DFT results

ordered Sn₀.₂₅Si₀.₇₅O₂ (P4̄m2, tetragonal) by MACE-MPA-0 (machine-learned potential) => formation energy -2.53 eV/atom
Ir2PtGe4 (C2/m) by PET-OMat-S (machine-learned potential) => formation energy -0.31 eV/atom